monoclinic HfO2, nearest-neighbor Lu_Hf–Si_Hf pair, charge 0, spin 1/2, about C1 symmetry, nucleus: Hf with 7 O at 2.02 to 2.27 Å, 2.12 Å from the atom with the most spin
functional: DFT-HSE06
remark: a lower, rearranged state exists; the isotropic part lacks core polarization
principal component of A(¹⁷⁷Hf) with the smallest absolute value: -20.6 MHz
¹⁷⁷Hf A-tensor eigenvalue of intermediate magnitude: -22.1 MHz
¹⁷⁷Hf A-tensor eigenvalue of largest magnitude: -23.6 MHz